Computed values

r²SCAN run on near-interfacial V_O defect with one H atom added, a-HfO2 on a-InGaZnO4, at a depth of 1.0 Å in amorphous InGaZnO4 from interface 1 (remark: one site in one model; includes a wider rearrangement of the stack; a lower structure may be missing; the passivant doesn't stay bonded at the defect; not checked against measurements) finished: EB, positive when bound, relative to interstitial H 5.8 Å deep in amorphous InGaZnO4, EF = E_VBM of amorphous InGaZnO4 = -0.06 eV, E_bind (> 0 if bound) relative to interstitial H 5.8 Å into amorphous InGaZnO4, EF at mid-gap (a-InGaZnO4) = -0.06 eV, E_bind (> 0 if bound) relative to interstitial H 5.8 Å into amorphous InGaZnO4, EF at CBM (a-InGaZnO4) = -0.06 eV